Calculated properties

At the r2SCAN level, Fe6As4O15 (P-1) shows a rigidity modulus of 22 GPa and a Young's modulus (Y) of 57 GPa.
At the r2SCAN level, orthorhombic Cs2PbSnBi2 (#62) shows a rigidity modulus of 3 GPa and a Young's modulus (Y) of 7 GPa.
According to r2SCAN, SrCaMgAl3Si3P (Pm) has a rigidity modulus of 48 GPa and a Young's modulus (Y) of 116 GPa.
At the r2SCAN+rVV10 level, orthorhombic CsRbK2Pd2P4 (#38) shows a rigidity modulus of 16 GPa and a Young's modulus (Y) of 40 GPa.
According to r2SCAN+rVV10, rhombohedral CdIn3AsSe4 (#160) has a rigidity modulus of 14 GPa and a Young's modulus (Y) of 37 GPa.
At the r2SCAN level, BaIrF6 (R-3) shows a rigidity modulus of 25 GPa and a Young's modulus (Y) of 63 GPa.
At the r2SCAN level, PaTcGe (P-62m) shows a rigidity modulus of 57 GPa and a Young's modulus (Y) of 153 GPa.
At the r2SCAN level, cubic Lu4C3 (#220) shows a rigidity modulus of 43 GPa and a Young's modulus (Y) of 114 GPa.
At the PBEsol level, orthorhombic LiPd3H4 (#55) shows a rigidity modulus of 35 GPa and a Young's modulus (Y) of 95 GPa.
According to r2SCAN, hexagonal MnCN2 (#194) has a rigidity modulus of 34 GPa and a Young's modulus (Y) of 92 GPa.
At the r2SCAN+rVV10 level, monoclinic Ti4V2O13 (#15) shows a rigidity modulus of 96 GPa and a Young's modulus (Y) of 244 GPa.
According to r2SCAN, 1T-SnS2 has a rigidity modulus of 17 GPa and a Young's modulus (Y) of 42 GPa.
At the r2SCAN level, orthorhombic WFeB (#62) shows a rigidity modulus of 178 GPa and a Young's modulus (Y) of 441 GPa.
At the r2SCAN+rVV10 level, cubic Y4BiSe3 (#221) shows a rigidity modulus of 40 GPa and a Young's modulus (Y) of 101 GPa.
At the r2SCAN level, monoclinic Ti3NbO7N (#8) shows a rigidity modulus of 56 GPa and a Young's modulus (Y) of 154 GPa.
At the r2SCAN+rVV10 level, hexagonal K2HgCdSb2 (#187) shows a rigidity modulus of 17 GPa and a Young's modulus (Y) of 42 GPa.
According to r2SCAN, orthorhombic Sr18PdTi6Ge2O36 (#69) has a rigidity modulus of 81 GPa and a Young's modulus (Y) of 202 GPa.
According to r2SCAN+rVV10, tetragonal MgBi2 (#98) has a rigidity modulus of 11 GPa and a Young's modulus (Y) of 29 GPa.
At the r2SCAN level, cubic Ca2HgSn (#225) shows a rigidity modulus of 31 GPa and a Young's modulus (Y) of 74 GPa.
According to r2SCAN, monoclinic RbNaMgCl4 (#14) has a rigidity modulus of 12 GPa and a Young's modulus (Y) of 32 GPa.
According to r2SCAN+U, FeV3O8 (P1) has a rigidity modulus of 81 GPa and a Young's modulus (Y) of 207 GPa.
According to r2SCAN, cubic Be8BC3 (#221) has a rigidity modulus of 193 GPa and a Young's modulus (Y) of 432 GPa.
At the r2SCAN level, TlInSeS (R3m) shows a rigidity modulus of 23 GPa and a Young's modulus (Y) of 60 GPa.
According to PBEsol, tetragonal InSb2O6 (#136) has a rigidity modulus of 67 GPa and a Young's modulus (Y) of 178 GPa.
According to r2SCAN, Tb3YN2 (P63/mmc) has a rigidity modulus of 50 GPa and a Young's modulus (Y) of 124 GPa.
At the r2SCAN+U level, monoclinic Cu2MgO4 (#10) shows a rigidity modulus of 36 GPa and a Young's modulus (Y) of 89 GPa.
At the r2SCAN+U level, orthorhombic MnAlBO4 (#62) shows a rigidity modulus of 90 GPa and a Young's modulus (Y) of 232 GPa.
At the r2SCAN+rVV10 level, zincblende GaSb shows a rigidity modulus of 35 GPa and a Young's modulus (Y) of 87 GPa. Experimentally, it has a shear modulus of 35.4 GPa (zincblende, isotropic polycrystal average) and a Young's modulus of 76 GPa (cubic, 298 K).
According to r2SCAN+rVV10, As2S3 (P31) has a rigidity modulus of 8 GPa and a Young's modulus (Y) of 20 GPa. In experiments on As2S3 (amorphous), the Young's modulus is 15.9 GPa (298 K). In experiments on As2S3 (amorphous, glass), the shear modulus is 6.48 GPa.
At the r2SCAN+rVV10 level, hexagonal CrWS4 (#187) shows a rigidity modulus of 36 GPa and a Young's modulus (Y) of 87 GPa.
According to r2SCAN, triclinic Li5Ta3O10 (#2) has a rigidity modulus of 48 GPa and a Young's modulus (Y) of 123 GPa.
According to r2SCAN+rVV10, triclinic Na3Li2SrNbNiAs4 (#1) has a rigidity modulus of 26 GPa and a Young's modulus (Y) of 66 GPa.